Calculated properties

formula, symmetry, functional, remark, mixing enthalpy with respect to Imm2 MgCdZnS3 and Imm2 MgCdZnSe3 [meV/atom]
MgCdZnSe2S, C2, r2SCAN-L, doubtful: it includes the strain energy of another functional's geometry, 7.639